DFT results

crystal, symmetry, method, remark, E_f [eV per atom]
Au3O8Pb2Sb3, "R32, no. 155", WC, doubtful: it includes the strain energy of another functional's geometry, -0.57